Calculated properties

At the transition-state theory on r2SCAN+rVV10 level, the reaction Ge-Ge + H2 → Ge-H + H-Ge of one molecule with one Ge-Ge bond in amorphous GeSe network (attack at Ge bearing 2 Se and 2 Ge, leaving Ge bearing 2 Se and 2 Ge at 92°, 114° and 116° to the reacting bond, one 2.65 Å bond chosen for low transition-state energy) (remark: not checked against measurements; a learned potential made the glass; may be several orders of magnitude too high; no tunnelling or back reaction) shows a log10 of the rate constant in s⁻¹ (once the molecule is beside the bond, 25 °C) of -3.6 and a log10 of the rate per bond in s⁻¹ (in equilibrium with the gas at 1 bar, 25 °C) of -13.9.

At the r2SCAN+rVV10 + harmonic transition-state theory on rescaled rev-vdW-DF2 geometries and vibrations level, N out-diffusion at Si-terminated IrSi(011) (lattice setting b < a < c, most weakly held atom of the N overlayer at 5.1 × 10¹⁴ atoms/cm² (4 per cell), the remaining atoms left on the surface, initial state the most stable site at depth 2.15–4.3 Å, final state the most stable site at depth ≤ 2.15 Å) (remark: not checked against measurements; the layer reconstructs the surface, and other reconstructions may be lower; a whole plane shifted sideways, so it may depend on the slab's size) shows a log10 of the rate constant in s⁻¹ (200 °C) of -9.0, a log10 of the rate constant in s⁻¹ (300 °C) of -5.1 and a log10 of the rate constant in s⁻¹ (400 °C) of -2.4.

At the transition-state theory on r2SCAN+rVV10 level, the reaction B-O + HBr → B-Br + H-O of one molecule with one B-O bond in borophosphosilicate glass with three B and two P to 14 Si (modelled as Si28B6P4O75) (at one 1.38 Å bond picked as typical, with the attacked B bonded to 3 O, and the leaving O to 1 B and 1 P at an angle of 142° to the bond) (remark: not checked against measurements; the glass is a bond-switching model; may be several orders of magnitude too high; a higher saddle may lie on the way; no tunnelling or back reaction) shows a log10 of the rate constant in s⁻¹ (once the molecule is beside the bond, 25 °C) of -14.4 and a log10 of the rate per bond in s⁻¹ (in equilibrium with the gas at 1 bar, 25 °C) of -21.7.

According to rev-vdW-DF2 + harmonic transition-state theory, outward diffusion of B at the Si-terminated MnP-type RhSi(011) surface (axes b < a < c, 1.3 B atoms/nm², from its most stable site 2.15 to 4.3 Å deep to that up to 2.15 Å deep) (remark: not checked against measurements) has a log10 of the rate constant in s⁻¹ (200 °C) of 1.2, a log10 of the rate constant in s⁻¹ (300 °C) of 3.2 and a log10 of the rate constant in s⁻¹ (400 °C) of 4.6.

At the r2SCAN+rVV10 + harmonic transition-state theory on rescaled rev-vdW-DF2 geometries and vibrations level, F out-diffusion at Si-terminated TaSi₂(10-12) (subsurface (up to 2.15 Å deep) → surface, most stable site of each, for the weakest-bound F at 4.9 atoms/nm² (5/cell), others still adsorbed) (remark: not checked against measurements; a host atom moved far off its site) shows a log10 of the rate constant in s⁻¹ (200 °C) of 9.2, a log10 of the rate constant in s⁻¹ (300 °C) of 9.8 and a log10 of the rate constant in s⁻¹ (400 °C) of 10.3.

According to rev-vdW-DF2 + harmonic transition-state theory, outward diffusion of N at the Sc-terminated ScSi(010) surface (axes c < a < b, 1.7 N atoms/nm², from its most stable site 2.15 to 4.3 Å deep to that up to 2.15 Å deep) (remark: not checked against measurements; run without spin, though it may be magnetic) has a log10 of the rate constant in s⁻¹ (200 °C) of 1.2, a log10 of the rate constant in s⁻¹ (300 °C) of 3.2 and a log10 of the rate constant in s⁻¹ (400 °C) of 4.7.

According to RPBE + harmonic transition-state theory on rescaled rev-vdW-DF2 geometries and vibrations, outward C diffusion at Mo(111) (C coverage 1.9 nm⁻², lowest-energy subsurface site (depth ≤ 2.15 Å) → lowest-energy adsorption site) (remark: the same calculation in rev-vdW-DF2 missed its lab check) has a log10 of the rate constant in s⁻¹ (200 °C) of -2.5, a log10 of the rate constant in s⁻¹ (300 °C) of 0.2 and a log10 of the rate constant in s⁻¹ (400 °C) of 2.1.

According to transition-state theory on r2SCAN+rVV10, the reaction Al-O + H2 → Al-H + H-O of one molecule with one Al-O bond in amorphous Al₂SiO₅ network (at one 1.7 Å bond selected for low transition-state and product energies, attacked Al coordinated by 4 O, leaving O by 2 Al, Al–O–Al angle 126°) (remark: not checked against measurements; a learned potential made the glass; other bonds change too; the search is unsure in glasses with a metal; the attacked bond doesn't fully break; no tunnelling or back reaction) has a log10 of the rate constant in s⁻¹ (once the molecule is beside the bond, 400 °C) of 7.0, a log10 of the rate per bond in s⁻¹ (in equilibrium with the gas at 1 bar, 400 °C) of 1.0, a log10 of the rate constant in s⁻¹ (once the molecule is beside the bond, 900 °C) of 9.2 and a log10 of the rate per bond in s⁻¹ (in equilibrium with the gas at 1 bar, 900 °C) of 3.5.

According to r2SCAN+rVV10 + harmonic transition-state theory on rescaled rev-vdW-DF2 geometries and vibrations, inward diffusion of F at the stepped Rh(211) surface (the most weakly bound atom of an adsorbed layer of 5.6 F atoms/nm² (4 per cell), with the others left on the surface, from its most stable site on the surface to that up to 2.15 Å deep) (remark: not checked against measurements; the slab may have a lower magnetic state; the saddle leads to a state with a displaced host atom) has a log10 of the rate constant in s⁻¹ (200 °C) of -34.2, a log10 of the rate constant in s⁻¹ (300 °C) of -26.1 and a log10 of the rate constant in s⁻¹ (400 °C) of -20.4.